Simulation summary

Q: What does r²SCAN+rVV10 give for a surface O atom (bonded to 2 Si, and to Ru of the adsorbate; 2.1 Å below the adsorbate-free surface's top heavy atom) beside the adsorbed product of the step O-Ru(C5H5)* + H2 → O-RuH* + CpH (earlier: RuCp2 binds at O-H and loses Cp as CpH) on (101) face of alpha-cristobalite SiO$_{2}$ carrying 4.9 hydroxyls per square nanometre as single silanols (at a coverage of 0.61/nm²) (remark: the product may have lower forms)?
A: The minimum bond distance r$_{min}$(O–Si) is 1.62 Å, the largest bond length d(O–Si) is 1.66 Å and the length of the O-Ru bond to the adsorbed species is 2.37 Å.